Crystal	System	Theory	Remark	Hf 4f7/2 BE (vs. E_vac of the adsorbate-free surface, one-point calibration to experiment) [eV]
hydroxylated (-111) face of monoclinic-phase HfO2 bearing 2.3 terminal and 2.3 bridging OH groups per square nanometer	surface Hf atom (bonded to 6 O, and to O of the adsorbate; 1.8 Å below the adsorbate-free surface's top heavy atom; one of 2 alike) beside reacted 2,2,6,6-tetramethyl-3,5-heptanedione (enol) (split into C11H19O2 (on Hf) and H (on O)), coverage 0.57 per nm²	r2SCAN ΔSCF on r2SCAN+rVV10 geometries	its lab check passed, but had no case like this; its calibration, in a metal, may not carry over; other products may be lower; less sure for a transition metal in a compound	21.45
AlN(10-10) (clean surface)	Hf atom (bonded to 4 N, and to 2 N of the surface) of intact adsorbed Hf(NMe2)4, coverage 0.59 per nm²	PBEsol ΔSCF on r2SCAN+rVV10 geometries	its lab check passed, but had no case like this; partly dissociated, with a bond stretched by over 18%; its calibration, in a metal, may not carry over; less sure for a transition metal in a compound	21.17